First-principles data

ordered Cd$_{1.5}$Hg$_{1.5}$P$_2$ (space group P$\bar{4}$2m, tetragonal)
functional: GGA-PBE
E$_f$: 0.31 eV per atom

barium aluminum tantalum oxide (Ba$_2$AlTaO$_6$) (space group P4/mmm, tetragonal)
functional: r2SCAN meta-GGA
E$_f$: -3.29 eV per atom

NiCu (space group Cmmm)
functional: GGA-PBE
E$_f$: 0.06 eV per atom

MnSeTe (space group P2$_1$/c, monoclinic)
functional: GGA-PBE
remark: doubtful: it includes the strain energy of another functional's geometry
E$_f$: -0.17 eV per atom

Tl4PbI6 (space group Pbam)
functional: GGA-PBEsol
E$_f$: -0.78 eV per atom

La-Ag-Al compound LaAg$_2$Al$_3$ (space group P6/mmm, hexagonal)
functional: GGA-PBE
remark: doubtful: it includes the strain energy of another functional's geometry
E$_f$: -0.39 eV per atom

barium titanium tin oxide (Ba$_2$TiSnO$_6$) (space group P4/mmm, tetragonal)
functional: r2SCAN meta-GGA
E$_f$: -2.97 eV per atom

Ag3Cu3Al2 (space group Pm)
functional: r2SCAN meta-GGA
remark: doubtful: it includes the strain energy of another functional's geometry
E$_f$: -0.05 eV per atom

Pt-Ag-In compound Pt$_6$AgIn (space group P4/mmm, tetragonal)
functional: MACE-MPA-0 (machine-learned potential)
E$_f$: -0.16 eV per atom

GeBi$_4$Te$_7$ (space group P$\bar{3}$m1, trigonal)
functional: vdW-DF-cx
E$_f$: -0.22 eV per atom
experimental value: formation enthalpy = -231.7 kJ/mol (298 K, EMF)

Mn-Fe compound MnFe$_3$ (space group P2/m, monoclinic)
functional: WC
remark: doubtful: it includes the strain energy of another functional's geometry
E$_f$: 0.07 eV per atom

rock-salt LaTe (space group Fm-3m)
functional: GGA-PBE
E$_f$: -1.59 eV per atom
experimental value: formation enthalpy = -279.2 kJ/mol, or -1.447 eV/atom (298 K, Knudsen effusion mass spectrometry)